HSE gives a defect pair of substitutional Sr on the Hf site and a vacant O site in monoclinic HfO$_{2}$ in P2$_{1}$/c (charge -1, spin 1/2, on the O site with 3 Hf at a mean 2.08 Å, about C1 symmetry, nucleus: Sr with 6 O at 2.27 to 2.54 Å, part of the defect, 3.74 Å from the atom with the most spin) (remark: the isotropic part lacks core polarization) an isotropic ⁸⁷Sr hyperfine coupling constant of -61.2 MHz and a dipolar hyperfine coupling constant T of ⁸⁷Sr (A∥ = a$_{iso}$ + 2T) of -6.79 MHz.
HSE predicts that substitutional Ru on the Ti site in antiferrodistortive SrTiO$_{3}$ (charge +2, spin 1, about C1 symmetry, nucleus: Sr with 12 O at 2.65 to 2.86 Å, 3.4 Å from the atom with the most spin) (remark: some of the distortion may be the host's own; the isotropic part lacks core polarization) has an isotropic ⁸⁷Sr hyperfine coupling constant of -0.75 MHz and a dipolar hyperfine coupling constant T of ⁸⁷Sr (A∥ = a$_{iso}$ + 2T) of -0.19 MHz.